Computed values

At the DFT-PBE level, ErCl3 (erbium(III) chloride) [#12] shows an energy of formation of -2.33 eV per atom. Experiment gives ErCl3 (C2/m) a formation enthalpy of -229.1 kcal/mol (298 K). At the optB88-vdW level, rock-salt RbCl [Fm-3m] shows an energy of formation of -2.21 eV per atom. Experimentally, it has a formation enthalpy of -2.231 eV/atom (298 K). At the vdW-DF-cx level, B3 beryllium selenide shows an energy of formation of -0.83 eV per atom. According to BEEF-vdW, orthopyroxene-type manganese metagermanate has an energy of formation of -1.62 eV per atom. At the DFT-PBE level, cohenite (triiron carbide) shows an energy of formation of 0.05 eV per atom. In experiments on Fe3C (Pnma), the formation enthalpy is 5.98 kcal/mol, or 0.0648 eV/atom (orthorhombic, 298 K). At the AM05 level, A15 trichromium silicide shows an energy of formation of -0.43 eV per atom. As measured, it has a formation enthalpy of -141.5 kJ/mol (298 K). According to HSE06+D3, K3SmAs2S8 [#15] has an energy of formation of -1.08 eV per atom. According to PBE0, EuO (europium(II) oxide) [#225] has an energy of formation of -2.76 eV per atom. In the lab, it shows a formation enthalpy of -589.9 kJ/mol (cubic, 298 K).